Simulation summary

crystal; symmetry; system; functional; remark; result
HfRu2MoO8; P2/m; -; PBE; -; mean density of states in a window of roughly ±0.4 eV centred on E_F 0.724 states/eV per atom
D023 MnPd3; I4/mmm; spins ferromagnetic; PW91; doubtful; "mean density of states in a window of roughly ±0.4 eV centred on E_F 0.826 states/eV per atom; spin polarization near E_F 0.46 %"
tetragonal Sn₅Cu₃O₈; P4mm; -; r²SCAN; -; mean density of states in a window of roughly ±0.4 eV centred on E_F 0.315 states/eV per atom
trigonal Ag₂CuIn; P3m1; at 6 GPa; PBE; -; mean density of states in a window of roughly ±0.4 eV centred on E_F 0.288 states/eV per atom
hexagonal WCu₅; P6₃22; at 9 GPa; PBE; -; mean density of states in a window of roughly ±0.4 eV centred on E_F 0.652 states/eV per atom
ω-tungsten diboride; -; -1.6% biaxial strain in the (10-10) plane; PBE; -; "mean density of states in a window of roughly ±0.4 eV centred on E_F 0.266 states/eV per atom; E_strain 11.76 meV atom⁻¹; mean biaxial stress (tension positive) -12.78 GPa"
cubic W₄GaS₈; F4̄3m; +1.5% biaxial strain in the (001) plane, other dimensions held; vdW-DF2; doubtful: the average over energy may be far from the value at the Fermi level itself, and can even change the other way; mean density of states in a window of roughly ±0.4 eV centred on E_F 0.381 states/eV per atom
monoclinic TiTaNb₅N₇; Cm; -; PBE; -; mean density of states in a window of roughly ±0.4 eV centred on E_F 0.424 states/eV per atom
orthorhombic TaW₃O₈; Pmmm; -; PBEsol; -; mean density of states in a window of roughly ±0.4 eV centred on E_F 0.376 states/eV per atom
trigonal ordered CoS₀.₅Se₀.₅; P3m1; -; rev-vdW-DF2; -; mean density of states in a window of roughly ±0.4 eV centred on E_F 0.956 states/eV per atom
VO2(B); C2/m; +2% biaxial strain in the (100) plane; PBE; -; "mean density of states in a window of roughly ±0.4 eV centred on E_F 0.423 states/eV per atom; spin polarization near E_F 92.10 %; largest atomic spin magnetic moment 0.929 μ_B; E_strain 6.190 meV atom⁻¹; mean biaxial stress (tension positive) 3.651 GPa"
orthorhombic GaY₂As₃; Cmcm; at 6 GPa; PBE; -; mean density of states in a window of roughly ±0.4 eV centred on E_F 0.206 states/eV per atom